tetragonal BNiRh2Y (space group No. 123) by DFT (LDA) => E_form -0.73 eV per atom
tetragonal Al5CoNi4 (space group No. 123) by DFT (PBEsol) => E_form -0.66 eV per atom
orthorhombic MnPd2 (space group No. 71) by MACE-MPA-0 (machine-learned potential) (remark: not the ground state) => E_form -0.23 eV per atom
rhombohedral BrHTeZr (space group No. 160) by DFT (LDA) => E_form -1.26 eV per atom
tetragonal CrRuTa2 (space group No. 123) by SevenNet-0 (machine-learned potential) => E_form -0.32 eV per atom
monoclinic BaSe3Sr5Te3 (space group No. 8) by DFT (PBEsol) => E_form -1.90 eV per atom
In2SiO (space group R-3m) by DFT (r2SCAN) => E_form -0.39 eV per atom
Au2SnIn (space group Fm-3m) by optB88-vdW => E_form -0.08 eV per atom
Pt4Ag3 (space group I4/mmm) by DFT (PBEsol) => E_form 0.02 eV per atom
monoclinic C2SiVW2 (space group No. 8) by SevenNet-l3i5 (machine-learned potential) => E_form -0.04 eV per atom
orthorhombic Cd5Hg2S6Se (space group No. 44) by AM05 (remark: doubtful: it includes the strain energy of another functional's geometry) => E_form -0.46 eV per atom
tetragonal ordered InP0.8As0.2 (space group No. 119) by DFT (LDA) => E_form -0.21 eV per atom
RaAlO6I (space group P312) by r2SCAN+D4 => E_form -1.99 eV per atom
HfTiSb (space group P4/nmm) by r2SCAN+D3(BJ)-ATM => E_form -0.61 eV per atom
orthorhombic AgLiO2 (space group No. 53) by MACE-MPA-0 (machine-learned potential) => E_form -0.86 eV per atom
tetragonal KNb2O6Sr (space group No. 123) by OFR2 => E_form -2.86 eV per atom
triclinic AsIn3Se4Zn (space group No. 1) by DFT (r2SCAN) => E_form -0.67 eV per atom
rhombohedral Br6K2LaRb (space group No. 146) by N12 => E_form -1.83 eV per atom
tetragonal AuZn2Zr3 (space group No. 123) by OFR2 (remark: doubtful: it includes the strain energy of another functional's geometry) => E_form -0.35 eV per atom
trigonal ordered ZrPtSe3.5Te0.5 (space group No. 156) by DFT (r2SCAN) (remark: doubtful: it includes the strain energy of another functional's geometry) => E_form -1.00 eV per atom
WO2 (space group P21/c) by hybrid DFT (HSE06) (remark: doubtful: it includes the strain energy of another functional's geometry) => E_form -1.57 eV per atom [expt.: formation enthalpy = -560.3 kJ/mol (298 K)]
monoclinic ordered PbGeP0.5As1.5 (space group No. 5) by PET-OMAD-S (machine-learned potential) => E_form 0.12 eV per atom
tetragonal Cu2HgO2Se2Sr2 (space group No. 139) by hybrid DFT (HSE06) => E_form -1.21 eV per atom
orthorhombic ordered In0.25Ga0.75Sb0.5As0.5 (space group No. 25) by SevenNet-0 (machine-learned potential) => E_form -0.21 eV per atom
tetragonal IrNbTa2 (space group No. 131) by DFT (PBEsol) => E_form -0.46 eV per atom
hexagonal N5Nb3Ti2 (space group No. 187) by DFT (LDA) (remark: doubtful: it includes the strain energy of another functional's geometry) => E_form -1.68 eV per atom
orthorhombic AsLaMn2Sb (space group No. 63) by hybrid DFT (HSE06) (remark: doubtful) => E_form -0.75 eV per atom
tetragonal Al5Cu2Rh3 (space group No. 123) by optB86b-vdW (remark: doubtful: it includes the strain energy of another functional's geometry) => E_form -0.73 eV per atom
rhombohedral HfS4Sn (space group No. 160) by rVV10 => E_form -0.84 eV per atom
hexagonal LaTi3 (space group No. 187) by r2SCAN+SOC => E_form 0.27 eV per atom
cubic LiRuSbZr (space group No. 216) by hybrid DFT (HSE06) => E_form -0.82 eV per atom
tetragonal Ca4HgO5 (space group No. 87) by SevenNet-0 (machine-learned potential) => E_form -2.45 eV per atom